Computed values

According to r2SCAN+rVV10, GePTe [Pnna] has a valence band DOS mass of 2.2 m₀, an effective density of states for holes at room temperature of 8.4e+19 per cm³ and an energy separation between the two highest valence bands of 0.00 eV.

At the r2SCAN+rVV10 level, MnS2 [C2/m] shows a valence band DOS mass of 1.0 m₀, an effective density of states for holes at room temperature of 2.5e+19 per cm³ and an energy offset ΔE to the next same-spin valence band of 0.02 eV.

According to r2SCAN+rVV10, CaN2Cl2 [C2/m, no. 12] has a valence band DOS mass of 14 m₀, an effective density of states for holes at room temperature of 1.4e+21 per cm³ and an energy separation between the two highest valence bands of 0.07 eV.

At the r2SCAN+rVV10 level, PoS2 [C2/m] shows a valence band DOS mass of 0.55 m₀, an effective density of states for holes at room temperature of 1e+19 per cm³ and an energy separation between the two highest valence bands of 0.55 eV.

According to r2SCAN+rVV10, C12H13CdNO6S2 [P2_1, no. 4] has a valence band DOS mass of 3.2 m₀, an effective density of states for holes at room temperature of 1.4e+20 per cm³ and an energy separation between the two highest valence bands of 0.00 eV.

At the r2SCAN+rVV10 level, C14H18N2O5Zn [C2/c, no. 15] shows a valence band DOS mass of 6.2 m₀, an effective density of states for holes at room temperature of 3.9e+20 per cm³ and an energy separation between the two highest valence bands of 0.02 eV.

According to r2SCAN+U+rVV10, MnAuCl4 [C2/c, no. 15] has a valence band DOS mass of 10 m₀, an effective density of states for holes at room temperature of 8.4e+20 per cm³ and an energy offset ΔE to the next same-spin valence band of 0.00 eV.

At the r2SCAN+rVV10 level, C8H20I4N2O2Pb [C2/c, no. 15] shows a valence band DOS mass of 0.82 m₀, an effective density of states for holes at room temperature of 1.8e+19 per cm³ and an energy separation between the two highest valence bands of 0.00 eV.

According to r2SCAN+rVV10, TlCu2SnBr8 [P-1, no. 2] has a valence band DOS mass of 6.4 m₀, an effective density of states for holes at room temperature of 4e+20 per cm³ and an energy offset ΔE to the next same-spin valence band of 0.10 eV.

At the r2SCAN+rVV10 level, TlRuO4Cl [C2/m, no. 12] shows a valence band DOS mass of 4.3 m₀, an effective density of states for holes at room temperature of 2.2e+20 per cm³ and an energy separation between the two highest valence bands of 0.39 eV.

At the r2SCAN+rVV10 level, GeOSe [P2_1/c, no. 14] shows a valence band DOS mass of 4.5 m₀, an effective density of states for holes at room temperature of 2.4e+20 per cm³ and an energy separation between the two highest valence bands of 0.14 eV.

At the r2SCAN+rVV10 level, CrPS4 (chromium thiophosphate) [C2/m, no. 12] shows a valence band DOS mass of 1.0 m₀, an effective density of states for holes at room temperature of 2.6e+19 per cm³ and an energy offset ΔE to the next same-spin valence band of 0.40 eV.

According to r2SCAN+rVV10, Sn4SF6 [Cmc2_1, no. 36] has a valence band DOS mass of 1.5 m₀, an effective density of states for holes at room temperature of 4.7e+19 per cm³ and an energy separation between the two highest valence bands of 0.50 eV.

At the r2SCAN+rVV10 level, ZnIn2Cl8 [C2/m, no. 12] shows a valence band DOS mass of 5.7 m₀, an effective density of states for holes at room temperature of 3.4e+20 per cm³ and an energy separation between the two highest valence bands of 0.05 eV.

According to r2SCAN+rVV10, C12H12BIN8Pb [P-1] has a valence band DOS mass of 6.1 m₀, an effective density of states for holes at room temperature of 3.8e+20 per cm³ and an energy separation between the two highest valence bands of 0.00 eV.

At the r2SCAN+rVV10 level, YPSe3S [P-1, no. 2] shows a valence band DOS mass of 3.5 m₀, an effective density of states for holes at room temperature of 1.6e+20 per cm³ and an energy separation between the two highest valence bands of 0.10 eV.

According to r2SCAN+rVV10, Li3PoO3(OH) [P21/m] has a valence band DOS mass of 3.0 m₀, an effective density of states for holes at room temperature of 1.3e+20 per cm³ and an energy separation between the two highest valence bands of 0.54 eV.

According to r2SCAN+rVV10, KTl2PO4 [Pmn2_1, no. 31] has a valence band DOS mass of 0.83 m₀, an effective density of states for holes at room temperature of 1.9e+19 per cm³ and an energy separation between the two highest valence bands of 1.07 eV.

According to r2SCAN+rVV10, ordered CdBr0.5Cl1.5 [Pm, no. 6] has a valence band DOS mass of 4.2 m₀, an effective density of states for holes at room temperature of 2.2e+20 per cm³ and an energy separation between the two highest valence bands of 0.02 eV.

At the r2SCAN+rVV10 level, AmS2Cl2 [C2/m, no. 12] shows a valence band DOS mass of 5.9 m₀, an effective density of states for holes at room temperature of 3.6e+20 per cm³ and an energy offset ΔE to the next same-spin valence band of 0.01 eV.

According to r2SCAN+rVV10, ordered ZrSe1.5S0.5 [Pmn2_1, no. 31] has a valence band DOS mass of 0.87 m₀, an effective density of states for holes at room temperature of 2e+19 per cm³ and an energy separation between the two highest valence bands of 0.00 eV.

According to r2SCAN+rVV10, InIBr2 [C2/m, no. 12] has a valence band DOS mass of 2.1 m₀, an effective density of states for holes at room temperature of 7.6e+19 per cm³ and an energy separation between the two highest valence bands of 0.04 eV.

At the r2SCAN+rVV10 level, IrTeI [P2_1/m, no. 11] shows a valence band DOS mass of 2.4 m₀, an effective density of states for holes at room temperature of 9.6e+19 per cm³ and an energy separation between the two highest valence bands of 0.53 eV.

At the r2SCAN+rVV10 level, AuAlS2 [Ibam, no. 72] shows a valence band DOS mass of 0.40 m₀, an effective density of states for holes at room temperature of 6.5e+18 per cm³ and an energy separation between the two highest valence bands of 2.23 eV.